Simulation summary

an O vacancy with added 2 F near the interface of amorphous HfO2 on amorphous In2O3, 1.0 Å into the amorphous HfO2 from interface 1
functional: DFT-r2SCAN
remark: one site in one model; a lower structure may be missing; not checked against measurements
passivation reaction energy (negative if exothermic) exchanging atoms with F2 molecules (Fermi level at mid-gap of amorphous In2O3): -6.17 eV
passivation reaction energy (negative if exothermic) from 2 HF, releasing H2 (Fermi level at mid-gap of amorphous In2O3): -0.53 eV

oxygen vacancy with incorporated fluorine near the interface of amorphous SiO2 on amorphous InGaZnO4, model 2, 1.3 Å into the amorphous InGaZnO4 from interface 2
functional: HISS
remark: one site in one model; a lower structure may be missing; not checked against measurements
passivation reaction energy (negative if exothermic) exchanging atoms with F2 molecules (Fermi level at mid-gap of amorphous InGaZnO4): -3.35 eV
passivation reaction energy (negative if exothermic) from HF, releasing 1/2 H2 (Fermi level at mid-gap of amorphous InGaZnO4): -0.31 eV

defect complex V_O + 2 F near the heterointerface of an amorphous Al2O3 film on amorphous InGaZnO4, 2.0 Å into the amorphous Al2O3 from interface 1
functional: DFT-HSE06
remark: one site in one model; a lower structure may be missing; not checked against measurements
passivation reaction energy (negative if exothermic) exchanging atoms with F2 molecules (Fermi level at mid-gap of amorphous InGaZnO4): -5.50 eV
passivation reaction energy (negative if exothermic) from 2 HF, releasing H2 (Fermi level at mid-gap of amorphous InGaZnO4): 0.31 eV